Si–N bond cleavage in Si(OH)3-N(CH3)2 (a cluster model of SiCN) by HF together with H3O⁺ in aqueous solution, with 3 extra water molecules treated explicitly, 1 mol L⁻¹ preassembled etchant, via an associative pathway | ωB97M-V/SMD//B3LYP-D4 (remark: this method missed its lab check) | electronic energy of the reactant complex relative to the separated reactants -110.9 kJ/mol | electronic energy of the first transition state relative to the separated reactants (Si-F forms and H transfer) -100.2 kJ/mol | electronic energy of the intermediate relative to the separated reactants (adduct) -157.3 kJ/mol | electronic energy of the second transition state relative to the separated reactants (Si-N breaks and H transfer) -117.7 kJ/mol | electronic energy of the product complex relative to the separated reactants -211.0 kJ/mol
Ge–H bond oxidation in Ge(OH)3-H by aqueous peracetic acid (PAA), 3 more waters included explicitly, 1 mol dm⁻³ etchant, oxidation proceeds stepwise | ωB97M-V/SMD//B3LYP-D4 (remark: this method missed its lab check) | electronic energy of the reactant complex relative to the separated reactants -44.9 kJ/mol | electronic energy of the first transition state relative to the separated reactants (Ge-O forms and 2 H transfers) 2.6 kJ/mol | electronic energy of the intermediate relative to the separated reactants (adduct) -15.0 kJ/mol | electronic energy of the product complex relative to the separated reactants -427.2 kJ/mol
aqueous Si-N bond scission in Si(NH2)(OH)2-N(SiH3)2 (a cluster representing silicon nitride) by HF in the presence of H3O⁺, with 3 extra water molecules treated explicitly, 1 mol L⁻¹ preassembled etchant, via an associative pathway | ωB97M-V/SMD//B3LYP-D4 (remark: this method missed its lab check) | electronic energy of the reactant complex relative to the separated reactants -94.1 kJ/mol | electronic energy of the first transition state relative to the separated reactants (Si-F forms and H transfer) -79.6 kJ/mol | electronic energy of the first intermediate relative to the separated reactants (adduct) -129.8 kJ/mol | electronic energy of the second transition state relative to the separated reactants (H transfer) -100.0 kJ/mol | electronic energy of the second intermediate relative to the separated reactants (adduct) -135.8 kJ/mol | electronic energy of the third transition state relative to the separated reactants (Si-N breaks) -116.0 kJ/mol
the aqueous cleavage of the In-As bond of InCl2(H2O)-AsH2 (a cluster model of InAs) by water, 3 further explicit waters, in pure water, hydrolysis | ωB97M-V/SMD//B3LYP-D4 (remark: this method missed its lab check; includes the metal's uptake of water; the metal may hold too few waters) | electronic energy of the reactant complex relative to the separated reactants -46.6 kJ/mol | electronic energy of the first transition state relative to the separated reactants (H transfer) 50.6 kJ/mol | electronic energy of the intermediate relative to the separated reactants (with the bond whole and no new group other than water on the metal) -5.9 kJ/mol | electronic energy of the second transition state relative to the separated reactants (In-As breaks) 7.0 kJ/mol | electronic energy of the product complex relative to the separated reactants 2.8 kJ/mol
aqueous cleavage of the Si-Si bond of SiH2(OH)-SiH2CH3 (a cluster model of carbon-doped silicon) by HF2⁻, 3 additional explicit water molecules, 1 M etchant, associative mechanism | ωB97M-V/SMD//B3LYP-D4 (remark: this method missed its lab check) | electronic energy of the reactant complex relative to the separated reactants -36.2 kJ/mol | electronic energy of the first transition state relative to the separated reactants (Si-F forms) -6.3 kJ/mol | electronic energy of the intermediate relative to the separated reactants (adduct) -25.9 kJ/mol | electronic energy of the second transition state relative to the separated reactants (Si-Si breaks and 2 H transfers) 27.7 kJ/mol | electronic energy of the product complex relative to the separated reactants -177.5 kJ/mol
the aqueous cleavage of the In-O bond of [In(OH)3-OSi(OH)3]⁻ (a cluster model of a silicate of In) by HF2⁻, 3 further explicit waters, etchant at 1 mol/L, a path on which the metal first binds the new group | ωB97M-V/SMD//B3LYP-D4 (remark: this method missed its lab check; continuum solvation is poor at so high a charge; includes the metal's uptake of water; the metal may hold too few waters; forms with a further bridge, which can be much lower, were left out) | electronic energy of the reactant complex relative to the separated reactants -91.2 kJ/mol | electronic energy of the first transition state relative to the separated reactants (In-F forms) -81.0 kJ/mol | electronic energy of the first intermediate relative to the separated reactants (with the bond whole and a new group other than water on the metal) -103.3 kJ/mol | electronic energy of the second transition state relative to the separated reactants (In-F forms) -101.6 kJ/mol | electronic energy of the second intermediate relative to the separated reactants (with the bond whole and a new group other than water on the metal) -115.1 kJ/mol | electronic energy of the third transition state relative to the separated reactants (2 H transfers) -72.8 kJ/mol
aqueous oxidation of the Si-B bond of Si(OH)3-BH3⁻ (a cluster model of boron-doped silicon) by peracetic acid, one-step oxidation, [etchant] = 1 M, 3 extra explicit H2O | ωB97M-V/SMD//B3LYP-D4 (remark: this method missed its lab check) | electronic energy of the reactant complex relative to the separated reactants -43.8 kJ/mol | electronic energy of the transition state relative to the separated reactants (Si-O forms, B-O forms, Si-B breaks and O-O breaks) 47.0 kJ/mol | electronic energy of the product complex relative to the separated reactants -565.7 kJ/mol
the aqueous cleavage of the Ge-O bond of GeH3-OH by HCl, 3 further explicit waters, etchant at 1 mol/L, its parts already together, associative path | ωB97M-V/SMD//B3LYP-D4 (remark: this method missed its lab check) | electronic energy of the reactant complex relative to the separated reactants -34.0 kJ/mol | electronic energy of the first transition state relative to the separated reactants (Ge-Cl forms and 2 H transfers) -14.4 kJ/mol | electronic energy of the intermediate relative to the separated reactants (adduct) -48.2 kJ/mol | electronic energy of the product complex relative to the separated reactants -48.4 kJ/mol
the aqueous cleavage of the Si-O bond of SiF2-O in the ring SiF2O(SiH2O) (a cluster model of strained SiO2) by water, 3 further explicit waters, in pure water, associative path | ωB97M-V/SMD//B3LYP-D4 (remark: this method missed its lab check) | electronic energy of the reactant complex relative to the separated reactants -16.4 kJ/mol | electronic energy of the first intermediate relative to the separated reactants (adduct) -76.7 kJ/mol | electronic energy of the second transition state relative to the separated reactants (H transfer) -74.3 kJ/mol | electronic energy of the second intermediate relative to the separated reactants (adduct) -92.0 kJ/mol | electronic energy of the third transition state relative to the separated reactants (Si-O breaks and H transfer) -87.5 kJ/mol | electronic energy of the product complex relative to the separated reactants -158.6 kJ/mol
splitting of Si(OSiH3)2(OH)-OSiH3 (SiO2 model cluster) at the Si–O bond by H2O2 (its O–O bond remaining unbroken) under aqueous conditions, 3 additional explicit water molecules, 1 M etchant, associative mechanism | ωB97M-V/SMD//B3LYP-D4 (remark: this method missed its lab check) | electronic energy of the reactant complex relative to the separated reactants -38.6 kJ/mol | electronic energy of the first transition state relative to the separated reactants (Si-O forms and H transfer) 9.8 kJ/mol | electronic energy of the first intermediate relative to the separated reactants (adduct) 5.0 kJ/mol | electronic energy of the second transition state relative to the separated reactants (H transfer) 18.8 kJ/mol | electronic energy of the second intermediate relative to the separated reactants (adduct) 11.9 kJ/mol | electronic energy of the third transition state relative to the separated reactants (Si-O breaks) 15.6 kJ/mol
water-induced Si–O bond scission in aqueous SiF3-OSiH3 (a molecular model of SiO2), in neat water with 3 additional explicit waters, associative route | ωB97M-V/SMD//B3LYP-D4 (remark: this method missed its lab check) | electronic energy of the reactant complex relative to the separated reactants -24.7 kJ/mol | electronic energy of the first transition state relative to the separated reactants (Si-O forms) -22.3 kJ/mol | electronic energy of the first intermediate relative to the separated reactants (adduct) -39.5 kJ/mol | electronic energy of the second transition state relative to the separated reactants (H transfer) -35.7 kJ/mol | electronic energy of the second intermediate relative to the separated reactants (adduct) -46.3 kJ/mol | electronic energy of the third transition state relative to the separated reactants (Si-O breaks and H transfer) -12.1 kJ/mol
H3O⁺-mediated Y–O bond hydrolysis in Y(OH)2(H2O)–OY(OH)2(H2O) (Y2O3 cluster model) in aqueous solution, 3 additional explicit water molecules, 1 M etchant, hydrolysis | ωB97M-V/SMD//B3LYP-D4 (remark: this method missed its lab check; includes the metal's uptake of water; the metal may hold too few waters; forms with a further bridge, which can be much lower, were left out) | electronic energy of the reactant complex relative to the separated reactants -215.5 kJ/mol | electronic energy of the transition state relative to the separated reactants (Y-O breaks) -175.4 kJ/mol | electronic energy of the product complex relative to the separated reactants -184.4 kJ/mol
Ge-O bond breaking by HCl(aq) in a cluster model of germanium (GeH(GeH3)2-OH), with 3 extra water molecules treated explicitly, 1 mol L⁻¹ preassembled etchant, via an associative pathway | ωB97M-V/SMD//B3LYP-D4 (remark: this method missed its lab check) | electronic energy of the reactant complex relative to the separated reactants -49.3 kJ/mol | electronic energy of the first transition state relative to the separated reactants (Ge-Cl forms and 2 H transfers) -29.6 kJ/mol | electronic energy of the intermediate relative to the separated reactants (adduct) -65.1 kJ/mol | electronic energy of the product complex relative to the separated reactants -66.0 kJ/mol
the aqueous cleavage of the Si-O bond of Si(CH3)(OCH3)(CH2OC(O)(C(CH3)(=CH2)))-OCH3 by OH⁻, 3 further explicit waters, etchant at 1 mol/L, associative path | ωB97M-V/SMD//B3LYP-D4 (remark: this method missed its lab check) | electronic energy of the reactant complex relative to the separated reactants -38.0 kJ/mol | electronic energy of the first transition state relative to the separated reactants (Si-O forms) -14.4 kJ/mol | electronic energy of the intermediate relative to the separated reactants (adduct) -59.7 kJ/mol | electronic energy of the second transition state relative to the separated reactants (Si-O breaks) -31.1 kJ/mol | electronic energy of the product complex relative to the separated reactants -85.3 kJ/mol
Ti–O bond cleavage by H3PO4 in the titanium silicate cluster model Ti(OH)3-OSi(OH)3 in aqueous solution, 1 M etchant, 3 more waters treated explicitly, bond from the metal to the incoming group forms first | ωB97M-V/SMD//B3LYP-D4 (remark: this method missed its lab check; includes the metal's uptake of water; the metal may hold too few waters; forms with a further bridge, which can be much lower, were left out) | electronic energy of the reactant complex relative to the separated reactants -76.8 kJ/mol | electronic energy of the first transition state relative to the separated reactants (Ti-O forms) -74.6 kJ/mol | electronic energy of the first intermediate relative to the separated reactants (with the bond whole and a new group other than water on the metal) -107.3 kJ/mol | electronic energy of the second transition state relative to the separated reactants (H transfer) -63.0 kJ/mol | electronic energy of the second intermediate relative to the separated reactants (with the bond whole and a new group other than water on the metal) -74.9 kJ/mol | electronic energy of the third transition state relative to the separated reactants (Ti-O breaks) -64.6 kJ/mol
H2NCH2CH2NH2-assisted aqueous reaction Si(NH2)3-N(SiH3)2 + H2O (Si–N cleavage, silicon nitride cluster model), 3 additional explicit water molecules, 1 M etchant, associative mechanism | ωB97M-V/SMD//B3LYP-D4 (remark: this method missed its lab check) | electronic energy of the reactant complex relative to the separated reactants -42.4 kJ/mol | electronic energy of the first transition state relative to the separated reactants (Si-O forms and H transfer) -4.0 kJ/mol | electronic energy of the first intermediate relative to the separated reactants (adduct) -24.2 kJ/mol | electronic energy of the second transition state relative to the separated reactants (H transfer) -8.7 kJ/mol | electronic energy of the second intermediate relative to the separated reactants (adduct) -65.7 kJ/mol | electronic energy of the third transition state relative to the separated reactants (Si-N breaks) 15.5 kJ/mol
aqueous cleavage of the In-O bond of In(OH)2(H2O)-OZn(OH)(H2O)2 (a cluster model of an oxide of In, Ga, Zn or Sn, such as IGZO or ITO) by water, hydrolysis pathway, in pure water, 3 extra water molecules treated explicitly | ωB97M-V/SMD//B3LYP-D4 (remark: this method missed its lab check; includes the metal's uptake of water; the metal may hold too few waters; forms with a further bridge, which can be much lower, were left out) | electronic energy of the reactant complex relative to the separated reactants -73.5 kJ/mol | electronic energy of the transition state relative to the separated reactants (In-O breaks) -28.5 kJ/mol | electronic energy of the product complex relative to the separated reactants -48.9 kJ/mol
the aqueous cleavage of the Ge-H bond of GeH(GeH3)2-H (a cluster model of germanium) by HF2⁻, 1 further explicit water, etchant at 1 mol/L, direct path with no adduct | ωB97M-V/SMD//B3LYP-D4 (remark: this method missed its lab check; with so few waters the separated reactants lie too high, so the etchant seems too reactive) | electronic energy of the reactant complex relative to the separated reactants -15.7 kJ/mol | electronic energy of the transition state relative to the separated reactants (Ge-F forms, Ge-H breaks and H transfer) 88.8 kJ/mol | electronic energy of the product complex relative to the separated reactants -10.3 kJ/mol
aqueous cleavage of the Ga-O bond of Ga(OH)2(H2O)-OSn(OH)3 (a cluster model of an oxide of In, Ga, Zn or Sn, such as IGZO or ITO) by OH⁻, 3 additional explicit water molecules, 1 M etchant, hydrolysis | ωB97M-V/SMD//B3LYP-D4 (remark: this method missed its lab check; includes the metal's uptake of water; the metal may hold too few waters; forms with a further bridge, which can be much lower, were left out) | electronic energy of the reactant complex relative to the separated reactants -203.7 kJ/mol | electronic energy of the transition state relative to the separated reactants (Ga-O breaks) -179.9 kJ/mol | electronic energy of the product complex relative to the separated reactants -180.4 kJ/mol
the aqueous cleavage of the Ge-Si bond of Ge(GeH3)(SiH3)(OH)-SiH3 (a cluster model of SiGe) by HF, 3 further explicit waters, etchant at 1 mol/L, direct path with no adduct | ωB97M-V/SMD//B3LYP-D4 (remark: this method missed its lab check) | electronic energy of the reactant complex relative to the separated reactants -36.7 kJ/mol | electronic energy of the transition state relative to the separated reactants (Ge-F forms, Ge-Si breaks and 2 H transfers) 108.7 kJ/mol | electronic energy of the product complex relative to the separated reactants -59.2 kJ/mol
rupture of the Si–H bond in SiHF2-H on reaction with F⁻ in aqueous medium, 3 additional explicit water molecules, 1 M etchant, associative mechanism | ωB97M-V/SMD//B3LYP-D4 (remark: this method missed its lab check) | electronic energy of the reactant complex relative to the separated reactants -20.0 kJ/mol | electronic energy of the intermediate relative to the separated reactants (adduct) -84.5 kJ/mol | electronic energy of the second transition state relative to the separated reactants (Si-O forms, Si-H breaks and 3 H transfers) 6.1 kJ/mol | electronic energy of the product complex relative to the separated reactants -153.1 kJ/mol
NH3 attack on a Si(GeH3)(OH)2-GeH3 cluster representing SiGe with Si–Ge bond rupture in aqueous medium, 3 additional explicit water molecules, 1 M etchant, associative mechanism | ωB97M-V/SMD//B3LYP-D4 (remark: this method missed its lab check) | electronic energy of the reactant complex relative to the separated reactants -49.1 kJ/mol | electronic energy of the first transition state relative to the separated reactants (Si-N forms) -25.1 kJ/mol | electronic energy of the first intermediate relative to the separated reactants (adduct) -28.3 kJ/mol | electronic energy of the second intermediate relative to the separated reactants (with the bond broken and a new group on the center) -1.9 kJ/mol | electronic energy of the third transition state relative to the separated reactants (H transfer) 15.7 kJ/mol | electronic energy of the product complex relative to the separated reactants -94.2 kJ/mol
aqueous cleavage of the B-O bond of [B(OH)3-OSiH3]⁻ (a cluster model of borosilicate glass) by F⁻, 3 extra explicit H2O, [etchant] = 1 M, dissociative mechanism | ωB97M-V/SMD//B3LYP-D4 (remark: this method missed its lab check; continuum solvation is poor at so high a charge) | electronic energy of the reactant complex relative to the separated reactants -43.4 kJ/mol | electronic energy of the first transition state relative to the separated reactants (B-O breaks) -7.8 kJ/mol | electronic energy of the intermediate relative to the separated reactants (with the bond broken and nothing in its place) -39.0 kJ/mol | electronic energy of the second transition state relative to the separated reactants (B-F forms) -12.1 kJ/mol | electronic energy of the product complex relative to the separated reactants -31.1 kJ/mol
Sc–O bond cleavage in ScF2(H2O)-OSc(OH)2(H2O) (a cluster model of Sc2O3) by HF together with H3O⁺ in aqueous solution, explicit solvation by 3 extra waters, 1 molar etchant in preassociated form, bond from metal to entering group formed first | ωB97M-V/SMD//B3LYP-D4 (remark: this method missed its lab check; includes the metal's uptake of water; the metal may hold too few waters; forms with a further bridge, which can be much lower, were left out) | electronic energy of the reactant complex relative to the separated reactants -242.9 kJ/mol | electronic energy of the first transition state relative to the separated reactants (Sc-F forms) -238.5 kJ/mol | electronic energy of the intermediate relative to the separated reactants (with the bond whole and a new group other than water on the metal) -291.7 kJ/mol | electronic energy of the second transition state relative to the separated reactants (Sc-O breaks) -234.4 kJ/mol | electronic energy of the product complex relative to the separated reactants -263.0 kJ/mol